Computed values

orthorhombic Bi1 Cs1 Na2 [Pmmn]; GGA-PBEsol; lowest zone-center optical phonon frequency (negative if imaginary): 37.75 1/cm
tetragonal Na2 P1 S4 Tl1 [I-42m]; SG4; lowest zone-center optical phonon frequency (negative if imaginary): 34.86 1/cm; average high-frequency dielectric constant: 5.070; n_avg (long-wavelength limit, mean over directions): 2.252; birefringence Δn (n_e − n_o): 0.173
rock-salt BaO, +1% (001) biaxial strain; GGA-PBEsol (remark: doubtful: two programs disagree under PBEsol); lowest zone-center optical phonon frequency (negative if imaginary): 61.83 1/cm
tetragonal Cs1 K2 O4 Sb1 [I-4]; r2SCAN+D3(BJ); lowest zone-center optical phonon frequency (negative if imaginary): 16.06 1/cm; average high-frequency dielectric constant: 2.646; n_avg (long-wavelength limit, mean over directions): 1.627; birefringence Δn (n_e − n_o): -0.020
orthorhombic Al1 In2 N4 Sc1 [Pmm2]; HSE; lowest zone-center optical phonon frequency (negative if imaginary): -169.0 1/cm
BaIrAs2 [R-3m]; GGA-PBEsol; lowest zone-center optical phonon frequency (negative if imaginary): 93.78 1/cm; phonon-limited basal-plane resistivity at 300 K: 25.36 μΩ cm; ρ_c (phonon-limited, 300 K): 62.98 μΩ cm; electron-phonon interaction constant lambda: 0.494; mean free path l_e of conduction electrons at 300 K: 5.833 nm
trigonal As2 Ba2 Sr1 [P-3m1]; r²SCAN; lowest zone-center optical phonon frequency (negative if imaginary): 70.33 1/cm
tetragonal As4 Be1 Ge2 Hg1 [I-42m]; r²SCAN; lowest zone-center optical phonon frequency (negative if imaginary): 52.32 1/cm
Ca3Hf2O7 [I4/mmm]; GGA-PBEsol; lowest zone-center optical phonon frequency (negative if imaginary): -151.4 1/cm; average high-frequency dielectric constant: 4.323; n_avg (long-wavelength limit, mean over directions): 2.079; birefringence Δn (n_e − n_o): 0.031
monoclinic S1 Sb1 Te1 [C2/m], in the BiTeS lattice; GGA-PBEsol; lowest zone-center optical phonon frequency (negative if imaginary): 10.83 1/cm
ZrPtPb [F-43m]; LDA; lowest zone-center optical phonon frequency (negative if imaginary): 146.0 1/cm
tetragonal Au1 Bi1 F4 [I41/amd]; HSE; lowest zone-center optical phonon frequency (negative if imaginary): -64.39 1/cm